Simulation summary

Q: What does evGW0@PBEsol give for Sr$_{2}$SnTe$_{3}$ (space group P$\bar{3}$m1) (on the lattice of Ca2SnTe3)?
A: The calculated E$_{g}$ is 1.89 eV.

Task: estimate the DFT-HSE06 result for Sc$_{2}$Nb$_{2}$Fe$_{2}$SiGe$_{3}$ (space group Cm) (+1.5% biaxial strain in the (100) plane).
Answer: calculated E$_{g}$ 0.00 eV

Q: What does DFT-PBEsol give for RbKH$_{2}$I$_{4}$ (space group I422) (I422 order with 100% unlike pairs)?
A: The calculated E$_{g}$ is 3.75 eV.

Q: What does PBEsol+DMFT give for VGaSe2 (space group R-3m)?
A: The calculated E$_{g}$ is 0.00 eV.

Q: What does rev-vdW-DF2 give for WCl$_{6}$ (space group R$\bar{3}$)?
A: The calculated E$_{g}$ is 1.57 eV.

Task: estimate the DFT-HSE06 result for SnO2 (space group I4/m) (on the lattice of PbO2).
Answer: calculated E$_{g}$ 2.22 eV
As measured, SnO2 (phase not stated) has a band gap of 3.5 eV (approximate value, undoped n-type).

Q: What does optPBE-vdW give for MgTaIr$_{2}$ (space group P4/mmm)?
A: The calculated E$_{g}$ is 0.00 eV.

Q: What does DFT-HSE06 give for Ba$_{4}$Hf$_{3}$O$_{10}$ (space group I4/mmm)?
A: The calculated E$_{g}$ is 5.15 eV.

Task: estimate the DFT-HSE06 result for 15R-ZnS (space group R3m) (+1.5% shear strain between [1-100] and [11-20]).
Answer: calculated E$_{g}$ 3.41 eV
In the lab, unstrained ZnS (phase not stated) shows a band gap of 3.8 eV (direct).

Q: What does rev-vdW-DF2 give for orthorhombic GeSe (+0.75% uniaxial strain along [010])?
A: The calculated E$_{g}$ is 0.59 eV.
In experiments on unstrained GeSe (orthorhombic, Pnma), the band gap is 1.16 eV.

Q: What does N12 give for Pb4SnSTe2Se2 (space group C2/m)?
A: The calculated E$_{g}$ is 0.37 eV.

Q: What does DFT-r2SCAN give for MoPt$_{2}$Co (space group Cmcm)?
A: The calculated E$_{g}$ is 0.00 eV.

Q: What does SCAN give for A15 Cr$_{3}$Ge (+1% uniaxial strain along [111])?
A: The calculated E$_{g}$ is 0.00 eV.
When unstrained Cr3Ge (A15, Pm-3n) is measured, the band gap is 0 eV (a metal, no gap).

Q: What does DSH give for C$_{10}$H$_{12}$O$_{8}$ (space group P$\bar{1}$) (at 4.5 GPa)?
A: The calculated E$_{g}$ is 6.62 eV.

Task: estimate the DFT-PBEsol result for Hf$_{2}$InN (space group P6$_{3}$/mmc).
Answer: calculated E$_{g}$ 0.00 eV

Task: estimate the DFT-HSE06 result for Y$_{2}$Ir$_{6}$B (space group Fm$\bar{3}$m) (+2% biaxial strain in the (001) plane).
Answer: calculated E$_{g}$ 0.00 eV